Calculated properties

crystal, space group, case, theory, remark, result
Ba2Al, I4/mmm, -, vdW-DF2, -, volume per atom 47.1 A^3/atom
RhAlCu4, P4/mmm, -, HSE06 hybrid DFT, -, calculated band gap 0.00 eV
Ag5AuCu2, I4/mmm, -, EAM (force field), -, Hill shear modulus 39.84 GPa; modulus of elasticity (Hill average) 107.8 GPa; c11 189.6 GPa; c12 70.38 GPa; c13 106.5 GPa; c33 150.9 GPa
Ba2CdB2O6, C2/m, -, HISS, -, volume per atom 13.5 A^3/atom
Ti, P6/mmm, +0.75% uniaxial strain along [0001], MEAM (force field), without LO-TO splitting, highest Γ-point phonon frequency 254 cm-1
Pb2SiGe3, Cm, on the lattice of Sn2SiGe3, HSE12s, -, calculated band gap 0.00 eV
MnIr3, P4/mmm, +1.5% biaxial strain in the (110) plane, DFT (PBEsol), not the ground state, volume per atom 13.7 A^3/atom
In3Ga2N4As, R3m, +2.25% uniaxial strain along [0001], DFT (PBEsol), -, "D(E) averaged from about 0.2 eV below to about 0.2 eV above EF 0.043 states/eV per atom; E_strained − E_unstrained 4.972 meV/atom; σ (uniaxial, tension positive) 4.469 GPa"
Hf2N2S, I4/mmm, -, r2SCAN+SOC, -, volume per atom 20.0 A^3/atom
Ni2Ga2Si, P-3m1, -, r2SCAN meta-GGA, -, volume per atom 13.0 A^3/atom
Mg4GeS2O3, Cm, -, r2SCAN meta-GGA, -, volume per atom 15.2 A^3/atom
TiAs2O6H2, P-3, on the lattice of TiAs2O6F2, evGW0@r2SCAN, -, calculated Eg^dir 5.985 eV
WTiSiGe, Pmm2, -, v2-sregTM, -, D(E) averaged from about 0.2 eV below to about 0.2 eV above EF 0.389 states/eV per atom
Ge2Sn4SiC, Amm2, +0.8% uniaxial strain along [100], r2SCAN meta-GGA, -, volume per atom 25.2 A^3/atom
SrCaB4C4, I422, -, PBEsol+D3, -, formation energy -0.33 eV per atom
K2PdO2, Cmc21, -, r2SCAN meta-GGA, -, min. optical phonon freq. at Γ (imag. as negative) 24.32 cm-1; mean high-frequency relative permittivity 3.989; polarization-averaged long-wavelength refractive index 1.997
Co2WSi2, Fmmm, -, r2SCAN meta-GGA, -, lattice parameter a 4.966 Å; unit cell dimension b 4.967 Å; unit-cell edge length c 9.822 Å; ρ_calc 9.810 g/cm3; average nearest-neighbour interatomic distance 2.298 Å; average distance from W to its 16 nearest neighbors 2.878 Å
Co2AlSi2, P-3m1, -0.75% biaxial strain in the (10-10) plane, DFT-LDA, -, D(E) averaged from about 0.2 eV below to about 0.2 eV above EF 0.289 states/eV per atom
Y2SSe2, Immm, on the lattice of Sc2SSe2, DFT-LDA, -, calculated band gap 0.00 eV
Na2TlNbO4, I-42m, -, DFT-LDA, -, c44 -4.33 GPa
CsY2TlSe4, P-6m2, -, HSE06+BSE, -, refractive index at 589 nm including excitonic effects 2.842
Ba2FeTaO6, Fm-3m, -, TASK, not the ground state, magnetic moment per atom 0.50 μB/atom
SrMgAu2Si2, P-3m1, -, r2SCAN meta-GGA, -, formation energy -0.52 eV per atom
SnPtS2Te2, P2/m, -, optB88-vdW, -, formation energy -0.41 eV per atom